Calculated properties

Compound & Symmetry & Case & Method & Remark & Result \\
\hline
AsB3N2 & C2/m & lattice fixed to that of B3N2P & LDA & - & electronic DOS in a window of about ±0.4 eV centered on the Fermi energy 0.146 states/eV per atom \\
ordered Si0.5Ge2.5N4 & I-4 & - & PET-MAD-S 1.6 (machine-learned potential) & - & E_form -0.31 eV/atom \\
NbTiC2 (niobium titanium carbide) & P4/mmm & lattice fixed to that of HfTiC2 & PBE & - & average nearest-neighbor distance 2.254 Å; average of the 6 shortest interatomic distances from the Nb site 2.259 Å \\
orthorhombic copper germanide & - & - & PBEsol & - & E_form -0.04 eV/atom \\
Cd2Hg2ZnTe5 (cadmium mercury zinc telluride) & R3m & +0.75% (0001) biaxial strain & Stillinger-Weber (force field) & - & V/N 32.9 A^3/atom \\
Cs2VMo3O12 (cesium vanadium molybdenum oxide) & C2 & - & r2SCAN & - & magnetic moment per atom 0.06 μB/atom \\
MoNbSe3Te & P3m1 & -0.8% (0001) biaxial strain & r2SCAN & - & electronic DOS in a window of about ±0.2 eV centered on the Fermi energy 0.664 states/eV per atom \\
MgCd2Zn2O5 (magnesium cadmium zinc oxide) & C2/m & uniaxially strained by -0.75% along [100] & PBE & - & V/N 11.5 A^3/atom \\
In6GaSbAs6 & R3m & at 1 GPa & PBE0 & - & theoretical minimum direct band gap 0.714 eV \\
CdSb2 (cadmium antimonide) & P21/m & - & PET-MAD-S 1.6 (machine-learned potential) & - & Hill-averaged shear modulus GH 18.58 GPa; VRH Young's modulus 47.89 GPa; isotropic Poisson ratio (VRH) 0.289; speed of sound (longitudinal, polycrystalline) 3.003 km s⁻¹; shear sound speed (polycrystalline) 1.637 km s⁻¹; elastic-constant Debye temperature TD 178.1 K \\
Ge2HfO8Zr & I-4 & - & PBE & - & E_form -2.58 eV/atom \\
TiNbAlC (titanium niobium aluminum carbide) & P-6m2 & -0.8% (0001) biaxial strain & rev-vdW-DF2 & - & theoretical band-gap energy 0.00 eV \\
FeNi2Ge (iron nickel germanide) & P4/mmm & -1% (001) biaxial strain & SevenNet-0 (machine-learned potential) & not the ground state & E_strained − E_unstrained 1.031 meV per atom; mean in-plane stress σ∥ (positive = tensile) -1.457 GPa \\
SiGe & P63/mmc & - & r2SCAN & doubtful & electronic DOS in a window of about ±0.2 eV centered on the Fermi energy 0.320 states/eV per atom; average band velocity magnitude at EF 12.10 10⁵ m/s \\
GeO6Si2 & C222 & -0.8% (001) biaxial strain & rigid-ion Morse (force field) & - & E_strained − E_unstrained 0.783 meV per atom; mean in-plane stress σ∥ (positive = tensile) -1.052 GPa \\
ordered W0.5Mo0.5N & Imm2 & - & MACE-MPA-0 (machine-learned potential) & - & V/N 9.9 A^3/atom \\